crystal & case & functional & final N_int + N_off-site + N_antisite & number of atoms that replaced another atom of the same element & final PKA displacement [angstrom] \\
\hline
antimony(III) telluride & Te primary knock-on atom (PKA), tetradymite structure, bonded to 6 Sb, 140-atom cell at 0 K, at r2SCAN+rVV10's lattice, kicked about 3° off [10-10], 36° from pointing at a bonded neighbour, on a line that passes 1.9 Å from the Sb atom 2.6 Å ahead, one trajectory after a recoil of 10.9 eV & r2SCAN molecular dynamics & 1 & 0.00 & 0.1 \\